Calculated properties

## YB12 (110) [Fm-3m]/Ti5Si3 (10-10) [P63/mcm]
r2SCAN+rVV10 results
ideal work of separation: 5.05 J/m2
minimum atom–atom distance between film and substrate: 2.12 Å
Φ(YB12) − Φ(Ti5Si3): 1.69 eV